{"compound": "ligand exchange reaction [Zn(H2O)6]²⁺ + N2H4 → [Zn(N2H4)(H2O)5]²⁺ + H2O in water", "system": "ligand, in any protonation state: hydrazine", "method": "PBE0-D3(BJ)/SMD//B3LYP-D4 with 12 explicit outer waters", "remark": "the same calculation in ωB97M-V/SMD missed its lab check; the method's mean absolute error on like measurements is 2.2 log units", "log10 of the stability constant at 25 °C": 0.3}
{"compound": "aqueous-phase displacement of H2O from the [Zn(H2O)6]²⁺ ion by Cl⁻ to form [ZnCl(H2O)5]⁺", "method": "ωB97M-V/SMD//B3LYP-D4 with no outer waters", "remark": "this method missed its lab check; the method's mean absolute error on like measurements is 8.1 log units", "log10 of the stability constant at 25 °C": 8.2, "standard Gibbs free energy change for the reaction at 25 °C [kJ mol⁻¹]": -46.8}
{"compound": "aqueous equilibrium [Al(H2O)6]³⁺ + C10H12N2O8⁴⁻ ⇌ [Al(C10H12N2O8)]⁻ + 6 H2O", "system": "ligand, in any protonation state: ethylenediaminetetraacetate", "method": "r2SCAN-D4/SMD//B3LYP-D4 with no outer waters", "remark": "the same calculation in ωB97M-V/SMD missed its lab check; the method's mean absolute error on like measurements is 8.8 log units", "log10 of the stability constant at 25 °C": 63.7}
{"compound": "reaction [Ga(H2O)6]³⁺ + C7H6N2 ⇌ [Ga(C7H6N2)(H2O)5]³⁺ + H2O in aqueous solution", "system": "ligand, in any protonation state: benzimidazole", "method": "PBE0-D3(BJ)/SMD//B3LYP-D4 with no outer waters", "remark": "the same calculation in ωB97M-V/SMD missed its lab check; the method's mean absolute error on like measurements is 8.8 log units", "log10 of the stability constant at 25 °C": 5.7}
{"compound": "[Cr(H2O)6]³⁺(aq) + CH2N5⁻(aq) ⇌ [Cr(CH3N5)(OH)(H2O)4]²⁺(aq) + H2O", "system": "ligand, in any protonation state: 5-aminotetrazolate", "method": "r2SCAN-D4/SMD//B3LYP-D4 with 12 explicit outer waters", "remark": "the same calculation in ωB97M-V/SMD missed its lab check; the method's mean absolute error on like measurements is 1.9 log units", "log10 of the stability constant at 25 °C": 5.7}
{"compound": "complex formation equilibrium [La(H2O)9]³⁺ + C4H4O6²⁻ ⇄ [La(C4H4O6)(H2O)7]⁺ + 2 H2O in aqueous medium", "system": "ligand, in any protonation state: L-tartrate", "method": "ωB97M-V/C-PCM//B3LYP-D4 with no outer waters", "remark": "the same calculation in ωB97M-V/SMD missed its lab check", "log10 of the stability constant at 25 °C": 16.9}
{"compound": "aqueous equilibrium [GaCl4]⁻ + Cl⁻ ⇌ [GaCl5]²⁻", "method": "ωB97M-V/SMD//B3LYP-D4 with 12 explicit outer waters plus a DLPNO-CCSD(T) correction found without them", "remark": "the same calculation in ωB97M-V/SMD missed its lab check; the method's mean absolute error on like measurements is 2.3 log units; a species often fell apart among outer waters", "log10 of the stability constant at 25 °C": -7.1}
{"compound": "ligand substitution [Co(H2O2)(O2)(H2O)4]⁺ + HO2⁻ → [Co(HO2)(H2O2)(O2)(H2O)3] + H2O in aqueous solution", "system": "ligand, in any protonation state: peroxide", "method": "PBE0-D3(BJ)/SMD//B3LYP-D4 with no outer waters", "remark": "the same calculation in ωB97M-V/SMD missed its lab check; the method's mean absolute error on like measurements is 8.8 log units; a ligand is largely a radical, so the oxidation state is only formal", "log10 of the stability constant at 25 °C": 11.1}
{"compound": "conversion of [Cu(H2O)6]²⁺ to the neutral complex [Cu(H2P2O7)(H2O)5] in aqueous solution by uptake of H2P2O7²⁻ and loss of H2O", "system": "ligand, in any protonation state: pyrophosphate", "method": "r2SCAN-D4/SMD//B3LYP-D4 with 12 explicit outer waters", "remark": "the same calculation in ωB97M-V/SMD missed its lab check; the method's mean absolute error on like measurements is 1.9 log units", "log10 of the stability constant at 25 °C": 3.9}
{"compound": "the aqueous equilibrium [CrCl2(H2O)4]⁺ + Cl⁻ ⇌ [CrCl3(H2O)3] + H2O", "method": "LC-ωPBE-D3(BJ)/SMD//B3LYP-D4 with no outer waters", "remark": "the same calculation in ωB97M-V/SMD missed its lab check; the method's mean absolute error on like measurements is 8.8 log units", "log10 of the stability constant at 25 °C": 8.6}
{"compound": "the aqueous equilibrium [Zn(C2H7NO)(H2O)4]²⁺ + C2H7NO ⇌ [Zn(C2H7NO)2(H2O)2]²⁺ + 2 H2O", "system": "ligand, in any protonation state: ethanolamine", "method": "ωB97M-V/SMD//B3LYP-D4 with 12 explicit outer waters plus a DLPNO-CCSD(T) correction found without them", "remark": "the same calculation in ωB97M-V/SMD missed its lab check; the method's mean absolute error on like measurements is 2.3 log units", "log10 of the stability constant at 25 °C": 3.8}
{"compound": "reaction of [Cd(H2O)7]²⁺ with HO2⁻ in water to give [Cd(HO2)(H2O)5]⁺ and 2 H2O", "system": "ligand, in any protonation state: peroxide", "method": "ωB97M-V/SMD//B3LYP-D4 with 12 explicit outer waters", "remark": "this method missed its lab check; the method's mean absolute error on like measurements is 1.8 log units", "log10 of the stability constant at 25 °C": 3.6, "standard Gibbs free energy change for the reaction at 25 °C [kJ mol⁻¹]": -20.8}
{"compound": "the aqueous equilibrium [Ni(H2O)6]²⁺ + C6H5O7³⁻ ⇌ [Ni(C6H5O7)(H2O)3]⁻ + 3 H2O", "system": "ligand, in any protonation state: citrate", "method": "r2SCAN-D4/SMD//B3LYP-D4 with 12 explicit outer waters", "remark": "the same calculation in ωB97M-V/SMD missed its lab check; the method's mean absolute error on like measurements is 1.9 log units", "log10 of the stability constant at 25 °C": 15.5}